Simulation summary

La-Cu-Ga compound La3Cu8Ga3 (space group C2/m, no. 12) by DFT (r2SCAN) -> L* 80, color coordinate a* -1, color parameter b* 4, C* (CIELAB color) 4
gold silicide (Au4Si) (space group C2221, no. 20) by DFT (r2SCAN) -> L* 84, color coordinate a* -1, color parameter b* 8, C* (CIELAB color) 8